Calculated properties

* Zn₂Ru₂YC (P4/mmm, #123): MACE-MPA-0 (machine-learned potential) G_VRH 68.66 GPa, E_Hill 180.6 GPa, elastic stiffness c11 288.0 GPa, elastic stiffness c12 117.7 GPa, elastic stiffness c13 107.3 GPa, elastic stiffness c33 236.1 GPa